Computed values

## the reaction Al(CH3)2Cl* → Al(CH3)2* + Cl* on Al-terminated γ-TiAl(110)
harmonic transition-state theory on r2SCAN+rVV10//rev-vdW-DF2 results
remark: the same calculation in rev-vdW-DF2 missed its lab check on barriers; a lower minimum than the products' lies just after the saddle; the slab's lower magnetic state isn't used
lg(k_rev/s⁻¹) at 300 °C, site-normalised, unit coverages: 13.1